DFT results

GaInPt [F-43m, cubic] was studied in DFT-r2SCAN, where its solar absorptance of a flat surface equals 24 %, its localized surface plasmon resonance quality factor −ε1/ε2 at 633 nm equals 2.15, its reflectance (633 nm) equals 80 %, its T_vis (daylight, 10 nm thick film) equals 51 % and its polarization-dependent reflectance difference (633 nm) equals 0 points.